Compound & Space group & Functional & Result \\
\hline
SmNiIn & P-62m & DFT-r2SCAN & root-mean-square displacement of Sm along one axis at 0 K 0.037 Å; root-mean-square displacement of Ni along one axis at 0 K 0.049 Å; root-mean-square displacement of In along one axis at 0 K 0.039 Å \\
Mg2ScNbO6 & R3 & DFT-r2SCAN & root-mean-square displacement of Mg along one axis at 0 K 0.050 Å; root-mean-square displacement of Sc along one axis at 0 K 0.040 Å; root-mean-square displacement of Nb along one axis at 0 K 0.032 Å; root-mean-square displacement of O along one axis at 0 K 0.053 Å \\
BaYAgO3 & P2_1/m & DFT-r2SCAN & root-mean-square displacement of Ag along one axis at 0 K 0.046 Å; root-mean-square displacement of Ba along one axis at 0 K 0.042 Å; root-mean-square displacement of Y along one axis at 0 K 0.037 Å; root-mean-square displacement of O along one axis at 0 K 0.059 Å \\
ScV(PO4)2 & C2/m & r2SCAN+U & root-mean-square displacement of Sc along one axis at 0 K 0.043 Å; root-mean-square displacement of V along one axis at 0 K 0.038 Å; root-mean-square displacement of P along one axis at 0 K 0.039 Å; root-mean-square displacement of O along one axis at 0 K 0.055 Å \\